Compound & System & Functional & Remark & Result \\
\hline
an O vacancy near the interface of amorphous HfO2 on monolayer WS2 & 1.1 Å into the amorphous HfO2 from interface 1, at a site bonded to 2 Hf & HSE06+D3(BJ) & one site in one model; this method missed its lab check & isotropic 177Hf hyperfine splitting constant of the atom bearing the most spin density, in the +1 charge state 267.1 MHz \\
thermal ALD of TiSi2 on Si-terminated C54-TiSi2(111) from Ti(CH3)2Cp2, then Si2H6 & doses: 10 Pa for 2 s then 100 Pa for 10 s, with 5 s purges & a mean-field microkinetic model on r²SCAN+rVV10//rev-vdW-DF2 (worse than guessing on published processes) & this model missed its lab check; the model has no sink for the precursor's carbon, so any that stays limits growth; saturation is unsure, as dense layers rebuild the surface; no growth of TiSi2, with solid SiC favoured; that may be false, as this functional puts deposition too far uphill & net growth per cycle (GPC) of Si at 100 °C 0.00 atoms/nm²; net growth per cycle (GPC) of Ti at 100 °C 0.00 atoms/nm²; net growth per cycle (GPC) of Si at 200 °C 0.00 atoms/nm²; net growth per cycle (GPC) of Ti at 200 °C 0.00 atoms/nm²; net growth per cycle (GPC) of Si at 300 °C 0.00 atoms/nm²; net growth per cycle (GPC) of Ti at 300 °C 0.00 atoms/nm² \\